| Crystal | Space group | System | Method | Remark | Result |
|---|---|---|---|---|---|
| gaseous ZnEt(SMe)⁻ | - | doublet, anion of: ethyl(methanethiolato)zinc | ωB97X-D3(BJ) | - | q_Hirshfeld(Zn) -0.06 e; Hirshfeld partial charge on the ethyl (Et) ligand -0.43 e; Hirshfeld charge on the methanethiolato ligand -0.52 e; spin population (Hirshfeld) of the zinc atom 0.76; ethyl ligand spin population from Hirshfeld analysis 0.14; Hirshfeld spin population on the methanethiolato ligand 0.10 |
| C₂H₂* + O* -> CHC* + OH* on Ir (211) | - | - | harmonic transition-state theory on optB88-vdW//rev-vdW-DF2 | the same calculation in rev-vdW-DF2 missed its lab check on barriers | log10 k_fwd (s⁻¹ per site, unit coverages) at 200 °C -6.3; log10 k_fwd (s⁻¹ per site, unit coverages) at 300 °C -2.9; log10 k_fwd (s⁻¹ per site, unit coverages) at 400 °C -0.4; log10 of the reverse rate coefficient in s⁻¹ per surface site at 300 °C, for unit coverages of the reacting species -3.6 |
| the reaction CH3NH2* → CH2NH2* + H* on Co/Si-terminated CoSi2(110) | - | - | optB88-vdW//rev-vdW-DF2 | the same calculation in rev-vdW-DF2 missed its lab check | forward activation barrier from the adsorbed reactant 1.28 eV; E_a,app (from the gas-phase reactant) 0.04 eV |
| gas-phase dissociation 4-MeC6H4NH2 → C6H6N (SMILES Nc1cc[c]cc1) + CH3 | - | parent molecule: 4-methylaniline | r²SCAN-D4//ωB97X-D3(BJ) | not checked against measurements | BDE at 0 K 4.06 eV |
| bare, unpassivated (100) TiN | - | Cl atom (in Cl2HSi; bonded to Si, and to Ti of the surface; one of 2 alike) of reacted SiHCl3 (split into Cl2HSi (on Ti) and Cl (on Ti)), coverage 0.86 × 10¹⁴ cm⁻² | RPBE ΔSCF on r²SCAN+rVV10 geometries | not checked against measurements; other products may be lower | Cl 2p3/2 BE shift (after adding the work function of the surface without adsorbates, reference: Cl attached to Si in SiHCl₃ vapor) -4.13 eV |
| YSi | Cmcm | jump of one host Y atom into a neighboring Y vacancy, 3.84 Å jump with fractional vector 0, 0, -1 | LAK + a wind-force scattering model | the same calculation in r2SCAN missed its lab check; its sign is often wrong in transition metals | electromigration wind-force coefficient K, Z*_wind × ρ, with j parallel to the jump vector (negative = force in the direction of electron flow) -255 μΩ·cm |
| cubic diamond (carbon) | - | N_C–Hᵢ center, most stable configuration of each charge state | HSE06 | - | variation in defect formation energy with Fermi level at the top of the valence band, charge state +1, isotropic volume change of -1.5% 198 meV; variation in defect formation energy with Fermi level at the top of the valence band, charge state +1, isotropic volume change of +1.5% -194 meV; formation energy relative to the unstrained crystal at -2% biaxial strain in the (001) plane, most stable orientation, defect charge +1, Fermi energy at the valence band edge 599 meV; formation energy relative to the unstrained crystal at +2% biaxial strain in the (001) plane, most stable orientation, defect charge +1, Fermi energy at the valence band edge -213 meV; strain-induced shift in formation energy for the lowest-energy defect orientation, uniaxial stress along [110], -1% strain, q = +1, E_F = E_VBM 54 meV; strain-induced shift in formation energy for the lowest-energy defect orientation, uniaxial stress along [110], +1% strain, q = +1, E_F = E_VBM -164 meV |
| monoclinic zirconium(IV) oxide | P2₁/c, monoclinic | Re_Zr, M_tot = 2 μ_B at q = +1, M_tot = 3 μ_B at q = 0 | r²SCAN + one-dimensional multiphonon theory with HSE06 coupling | a lower electronic state was found; from an extrapolated curve; other routes probably dominate; near or past the s-wave limit, so it only shows fast capture; depends on where the coupling is taken; such values missed their lab check badly, and real capture can be far faster | σ_n (direct multiphonon, 300 K, q = +1) 3.6e-14 cm² |
| reaction Mo((CH3)3CN)2Cl2* → Mo((CH3)3CN)2Cl* + Cl* on Mo(110) | - | - | harmonic transition-state theory on r²SCAN+rVV10//rev-vdW-DF2 | the same calculation in rev-vdW-DF2 missed its lab check on barriers; it probably has a faster way to split; an earlier saddle may be higher | log10 k_fwd (s⁻¹) at 200 °C 11.7; log10 k_fwd (s⁻¹) at 300 °C 11.7; log10 k_fwd (s⁻¹) at 400 °C 11.8; log10 of the reverse rate coefficient in s⁻¹ per surface site at 300 °C, for unit coverages of the reacting species 9.9; reactive sticking coefficient at 300 °C (log10) 0.0 |
| the gas-phase dissociation MgH(NMe2) → MgH + NMe2 | - | - | ωB97M-V//ωB97X-D3(BJ) | not checked against measurements | BDE at 0 K 2.96 eV |
| OH adsorbed on GaN(0001), with OH on three in four of the top Ga atoms and H2O on the rest | - | molecular adsorption, coverage 0.95 nm⁻² | r²SCAN+rVV10 | a self-trapped state could be lower; the gap nearly closes, so it's sensitive to the cell and method; the slab has an unscreened polarization field; the surface is metastable, as it has a lower form; at best metastable, as a reacted form is lower in r2SCAN+rVV10; a bond of the surface opens | closest bonding distance of adsorbate O to surface Ga 2.02 Å; largest-magnitude change in O-H bond length on adsorption (signed) -0.011 Å |
| Ru(dmbd)(CO)₂(g) + H₂O(g) → RuH(dmbd)(OH)(CO)₂(g) (oxidative addition) | - | dmbd: 2,3-dimethylbutadiene | ωB97X-D3(BJ) | a species has a lower, rearranged form | reaction entropy change ΔS at 298 K and a pressure of 1 bar -157.7 J/(mol K); ZPE contribution to the enthalpy of reaction 4.9 kJ mol⁻¹ |
| La-for-Al substitution in the amorphous Al₂O₃ layer of an Ru(0001)-electrode stack | - | 2.8 angstrom from the electrode's outer atomic plane at interface no. 1, bonding partners 3 O and 2 Ru, 10.5×10¹³ per square centimetre | PBEsol | one site in one model; the defect moves or rebonds away from this site; includes another atom's leaving its site; not checked against measurements | formation energy at the electrode's Fermi level (against double hcp La and fcc Al) -0.32 eV |
| adsorbate-free Si₀.₂₅Ge₀.₇₅(001)-(2×1) | - | reaction PH3(g) → PH2* + H* (dissociative adsorption) at the two atoms of one dimer (bare Si and bare Si), in-plane supercell area 2.51 nm² | r²SCAN+rVV10 | this method missed its lab check on barriers; one random arrangement of the alloy | ΔE‡ (from the adsorbed state) 0.76 eV; ΔE_TS with reactants at infinite separation as reference -0.53 eV; reverse barrier 1.79 eV |
| gas-phase reaction B(NEt2)3 + HF → BF(NEt2)2 + HNEt2 | - | - | PBE0-D3(BJ) | not checked against measurements | reaction enthalpy change, ΔH_rxn (298 K) -68.2 kJ mol⁻¹; molar reaction entropy Δ_rS_m at 298 K and 1 bar 59 J/(mol K) |
| Ga₂O₃ in the amorphous phase | - | O atom (bonded to 3 Ga; 3.45 Å from the defect) at interstitial H (charge -1; as a hydroxyl; nearest metals Ga at 2.4 Å, Ga at 2.5 Å, Ga at 2.5 Å, Ga at 2.6 Å and Ga at 2.7 Å) | HSE06 on r²SCAN geometries | such values missed their lab check; a learned potential made the glass; metals trap two of the electrons, and in HSE06 such forms are almost never as stable as charge +1; includes a lasting rearrangement of the glass | oxygen-17 quadrupolar coupling C_Q -4.06 MHz |
| aqueous-phase ligand exchange [Cu(H₂O)₆]²⁺ + H₃SiO₄⁻ → [Cu(H₃SiO₄)(H₂O)₅]⁺ + H₂O | - | ligand, in any protonation state: silicate | ωB97M-V/C-PCM//B3LYP-D4 with no outer waters | the same calculation in ωB97M-V/SMD missed its lab check | log10 of the association constant at 25 °C 18.8 |
| self-trapped holes (peroxide, charge state +2) in amorphous In-Ga-O (In:Ga = 3:1) | - | on atoms within a few Å of an O site of the highest valence state, which started with In bonds of 2.03, 2.05 and 2.21 Å, for E_C − E_F = 0, perfect film taken as zero | HSE06 | a learned potential made the glass; not checked against measurements, and a related check on crystals missed; one site in one model | energy required to form the defect in charge state +2 2.36 eV |
| WSi2 | I4/mmm | randomly placed P atoms on Si sites, 12.2 per 100 lattice sites, or 18% of the Si sites | PBEsol | - | RMS atomic displacement from lattice sites 0.03 Å; largest principal strain against the perfect crystal at equal volume (in any cell, uncertain by up to 2 points) 0.4 % |
| gaseous TaF5(NCMe) | - | name: (acetonitrile)pentafluorotantalum | ωB97X-D3(BJ) | - | q_Hirshfeld(Ta) 0.88 e; lowest Hirshfeld partial charge on any F atom -0.24 e; highest q_Hirshfeld among the F atoms -0.20 e; Hirshfeld charge on the acetonitrile ligand 0.29 e |
| the reaction Mo(NH2)Cl3* → MoCl3* + NH2* on Mo/N-terminated β-Mo2N(001) | - | - | harmonic transition-state theory on RPBE//rev-vdW-DF2 | - | log10 k_fwd (s⁻¹) at 200 °C 0.7; log10 k_fwd (s⁻¹) at 300 °C 2.8; log10 k_fwd (s⁻¹) at 400 °C 4.4; log10 of the reverse rate coefficient in s⁻¹ per surface site at 300 °C, for unit coverages of the reacting species 8.2 |
| bcc Mo(110) / Pd3Si-terminated Fe2P-type Pd2Si(0001) junction | - | sequence from the lowest layer up, 21:4 near-coincidence of surface cells, strains within 1.6%, 14° rotation between one crystal's close-packed rows and the next's | r2SCAN | an idealized interface | Bader charge per area on the lower Mo (positive = electron loss) 3.2 e/nm²; net Bader charge per area of the upper Pd₂Si -3.2 e/nm² |
| the gas-phase dissociative electron attachment e⁻ + AgH → Ag + H⁻ | - | - | ωB97M-V//ωB97X-D3(BJ) | not checked against measurements | E_th (thermochemical, 0 K) 1.61 eV |
| the gas-phase ligand exchange SiHCl3 + Al(N(CH3)2)3 → SiCl3N(CH3)2 + AlH(N(CH3)2)2 | - | - | r²SCAN-D4//ωB97X-D3(BJ) | not checked against measurements | enthalpy change from reactants to products at 298 K 3.0 kJ mol⁻¹ |
| RuAl | Pm-3m | in tension along [110], other stresses relaxed | r2SCAN | this method missed its lab check; run without spin, though a magnetic state lies lower at the highest stress; in r2SCAN an instability sets in before the peak | theoretical tensile strength, taken at the first true-stress peak 38.9 GPa; ideal strength to Young's modulus ratio 0.127 |
| amorphous oxide with a metal composition of In:Ga:Zn = 4:1:1 | - | O atom (bonded to 4 In at 2.11 to 2.63 Å), defect-free, melt-quenched sample 4 | r2SCAN | such values missed their lab check; a learned potential made the glass | oxygen-17 quadrupolar coupling C_Q -3.33 MHz; EFG asymmetry parameter η 0.54 |
| the gas-phase oxidative addition Co(CO)3 + HCl → CoHCl(CO)3 | - | - | transition-state theory with Eckart tunneling on r²SCAN-D4//ωB97X-D3(BJ) | the same calculation in ωB97M-V missed its lab check on rates; overstated, as the saddle lies below the reactants; may be far slower at low pressure | base-10 logarithm of the limiting high-pressure rate constant k_∞ in cm³ molecule⁻¹ s⁻¹ at 100 °C -9.4; base-10 logarithm of the limiting high-pressure rate constant k_∞ in cm³ molecule⁻¹ s⁻¹ at 200 °C -9.6; base-10 logarithm of the limiting high-pressure rate constant k_∞ in cm³ molecule⁻¹ s⁻¹ at 300 °C -9.8; base-10 logarithm of the limiting high-pressure rate constant k_∞ in cm³ molecule⁻¹ s⁻¹ at 400 °C -10.0 |
| SrTiO₃ perovskite | - | (111) film clamped to the lattice of SrVO3, space group P-1, pseudocubic axes a ≤ b ≤ c, single domain at 0 K and fixed strain | LDA | the same calculation in r2SCAN+rVV10 missed its lab check; functionals disagree over twofold along one direction; omits the quantum motion that keeps real SrTiO3 non-polar | ⟨ε_s⟩ 190; through-thickness static relative permittivity 224; static dielectric constant along a 192; static dielectric tensor component ε_bb 196; static relative permittivity along the c axis 182 |
| amorphous Al2O3 with 7.2 F per nm² | - | reaction Al* + 3 F* + 2 HCOOH(g) → Al vacancy + AlF(HCOO)2(g) + 2 HF(g) at a top Al atom (originally bonded to 2 O and 2 F), 1.11 nm² cell | rev-vdW-DF2//r²SCAN+rVV10 | r2SCAN+rVV10 missed its lab check on which materials etch; one patch of a glass that a learned potential made; the surface is metastable, as it has a lower form | net reaction energy per atom removed 2.68 eV |
| amorphous In-Ga-Zn oxide (In:Ga:Zn = 3:1:2) | - | O atom (bonded to 2 In and 1 Zn; 3.65 Å from the defect) at interstitial H (charge +1; as a hydroxyl; nearest metals In at 2.6 Å, In at 2.6 Å, In at 2.7 Å, In at 3.1 Å and In at 3.3 Å) | r2SCAN | such values missed their lab check; a learned potential made the glass | oxygen-17 quadrupolar coupling C_Q 4.61 MHz; EFG asymmetry parameter η 0.74 |
| clean Co(0001) | - | C atom (in C4H10Al; bonded to 2 H, C and Al; C-C 1.53 Å, C-Al 2.03 Å) of reacted AlEt3 (split into C4H10Al (on Co) and C2H5 (on Co)), coverage 1.19 × 10¹⁴ cm⁻² | RPBE ΔSCF on r²SCAN+rVV10 geometries | not checked against measurements; other products may be lower | core-level C 1s binding-energy shift (relative to C bonded to 2 H, C and Al in gaseous AlEt3, after adding the adsorbate-free surface's work function) -1.27 eV |
| a-Si₃N₄ with 4.3 NH₂/nm² and 4.3 NH/nm² | - | reaction N-H* + WF6 → N-WF5* + HF, 10 Pa gas pressure, 1.16 nm² cell | transition-state theory on HSE06-D3(BJ)//r²SCAN+rVV10 | r2SCAN+rVV10 missed its lab check on sticking probabilities; its edge-sharing tetrahedra may be unusually reactive; one patch of a glass that a learned potential made; the saddle may be that of another motion; the slab has a lower form | log10 of the rate constant of the reverse reaction in s⁻¹ at 250 °C 12.3; base-10 logarithm of the reactive sticking coefficient, 250 °C 0.0 |